When TlGaPAs (space group Pmm2) (-1% uniaxial strain along [001]) is calculated with LDA (remark: without LO-TO splitting), the top zone-centre optical mode is 331 1/cm.
When ScBiTi₂O₆ (space group R3, #146) is calculated with PET-OMat-S (machine-learned potential) (remark: without LO-TO splitting), the top zone-centre optical mode is 519 1/cm.
We ran LDA on PbHgS2 (space group R-3m) (at 2 GPa) (remark: without LO-TO splitting) and found that its top zone-centre optical mode is 251 1/cm.
We ran PET-OMat-S (machine-learned potential) on InC6 (space group P6/mmm) (remark: without LO-TO splitting) and found that its top zone-centre optical mode is 1546 1/cm.